Computed values

When the YRh₂B₂C (100) surface (I4/mmm, No. 139) (5.6 Å thick film) is calculated with HSEsol (remark: doubtful: it includes the strain energy of another functional's geometry), the specific surface energy is 2.30 J/m2.

When the LaRuFeP₂ (100) surface (I4̄m2, No. 119) (5.9 Å thick film) is calculated with HISS, the calculated energy band gap is 0.00 eV.

We ran rSCAN on Co6BSn2 (Fm-3m) (remark: doubtful: the run may have ended in a false, metastable or unconverged electronic or spin state) and found that its magnetic moment per atom is 0.72 Bohr magnetons per atom.

We ran r2SCAN on the CoPtCu (110) surface (I4mm, No. 107) (11.3 Å thick film) (remark: doubtful: it includes the strain energy of another functional's geometry) and found that its specific surface energy is 1.99 J/m2.